Calculated properties

TASK gives near-interfacial V_O in an amorphous HfO2/In3GaZn2O8 bilayer, both layers amorphous (3.9 Å from interface 2 in a-In3GaZn2O8, coordinated by 4 In) (remark: one site in one model; one charge is only metastable; the glass itself may hold the carrier; the defect moves or rebonds away from this site; not converged with the cell's size; a lower structure may be missing; the same calculation in HSE06 missed its lab check) an E(+2/0) − E_V, with E_V of amorphous In3GaZn2O8 of 2.24 eV.